monazite-type bismuth orthophosphate (space group P2₁/c), silicon replacing phosphorus, 1-in-4 replacement / r2SCAN+rVV10 / total spin moment ms of the cell 0.955 μ_B / maximum local spin moment 0.181 μ_B
I₄InLiO₁₂, titanium replacing iodine (site 2 of 2) in a sheet, 1-in-8 replacement / DFT-PBEsol / total spin moment ms of the cell 1 μ_B / maximum local spin moment 0.606 μ_B
L12 Fe₃Ga, calcium replacing gallium, 1-in-8 replacement / AM05 / mean density of states in a window of roughly ±0.4 eV centred on EF 0.739 states/eV per atom / spin polarization near the Fermi level -40.34 % / total spin moment ms of the cell 55.93 μ_B / maximum local spin moment 2.359 μ_B
Ag₂Au₂Mg₃ (space group C2/m), zinc replacing magnesium (next to 2 Ag, 6 Au and 6 Mg), 1-in-12 replacement / HISS / mean density of states in a window of roughly ±0.4 eV centred on EF 0.222 states/eV per atom
CrN₅Ti₄ (space group I4/mmm) / DFT-PBEsol (remark: not the ground state) / magnetic moment per atom 0.22 μB/atom
Se₄SnZr (space group P2₁/m), 2D slab, 1 monolayer / HSE06+D3 / cleavage energy Ecl 0.22 J/m^2
AuPt₉Rh₂ (space group P4/mmm), zinc replacing rhodium, 1-in-4 replacement / DFT-PBEsol / mean density of states in a window of roughly ±0.4 eV centred on EF 1.338 states/eV per atom
HgSeTe₂Zn₂ (space group P3m1), neutral interstitial copper atom, 36-atom simulation cell, with respect to the elemental phases / optPBE-vdW (remark: doubtful: it includes the strain energy of another functional's geometry) / energy of formation 1.43 eV